DFT results

CdO, (001) film, about 12 Å thick, with Zn for the outermost Cd | PBEsol (remark: doubtful) | work function: 5.91 eV
Ni2PAs (space group P-6m2), (11-20) surface, 8.7 Å film | PBEsol | work function: 5.06 eV
anti-CdI2-type dititanium oxide(10$\bar{1}$0), d$_{slab}$ = 12.8 Å | PBEsol | work function: 3.69 eV
orthorhombic TaNbAsP(010) (space group Imm2, no. 44), d$_{slab}$ = 8.5 Å | PBE | work function: 4.61 eV
C49-titanium disilicide(001), d$_{slab}$ = 3.5 Å | r2SCAN | work function: 4.35 eV; vs experimental value: TiSi2 (Fddd): work function 4 eV
HfCd, (110) film, about 9 Å thick ({100} on the underlying cubic axes), with Tl for the outermost Cd | r2SCAN | work function: 4.01 eV
Cu3Ni, (111) film, about 8 Å thick, with Pt for the outermost Cu | PBE | work function: 5.51 eV
hexagonal TiNbN$_{2}$(11$\bar{2}$0) (space group P$\bar{6}$m2, no. 187), d$_{slab}$ = 5.9 Å | PW91 | work function: 3.38 eV
orthorhombic TiVO$_{4}$(010) (space group Cmmm, no. 65), d$_{slab}$ = 13.2 Å | PBE | work function: 5.44 eV
tetragonal ZrCuSiAs(100) (space group P4/nmm, no. 129), d$_{slab}$ = 7.3 Å | WC | work function: 4.57 eV
tetragonal TaVRu$_{2}$(110) (space group P4/mmm, no. 123), d$_{slab}$ = 6.2 Å | rSCAN | work function: 4.79 eV
monoclinic ordered W$_{0.5}$Mo$_{0.5}$Si$_{2}$(100) (space group C2/m, no. 12), d$_{slab}$ = 7.8 Å | PBEsol | work function: 4.52 eV
tetragonal selenium monosulfide (SeS) (space group P4/mmm, no. 123), (001)-oriented surface, d$_{slab}$ = 16.5 Å | PW91 | work function: 5.50 eV
Al$_{3}$Ni$_{2}$, thin (0001)-oriented layer, around 10 angstroms thick, outermost aluminum swapped out for indium | PW91 | work function: 3.73 eV
rock-salt chromium nitride(110), d$_{slab}$ = 4.3 Å | RPBE (remark: not the ground state) | work function: 4.32 eV
CaCo$_{2}$As$_{2}$, thin (101)-oriented layer, approximately 7 Å thick, indexed in the ordered unit cell, with Sb on the outermost As sites | PBEsol | work function: 4.44 eV